| Formula | Method | Remark | Volumetric mass density [g/cm3] | Modulus of elasticity in tension [GPa] | Cation coordination number (mean) | Mean bond length [Å] | Energy of formation from the elements [eV atom⁻¹] |
|---|---|---|---|---|---|---|---|
| glassy Y0.36Al0.27La0.27Sr0.1O1.05N0.26 | r²SCAN+rVV10 | a learned potential made the glass | 4.908 | 90.2 | 5.43 | 2.290 | -3.10 |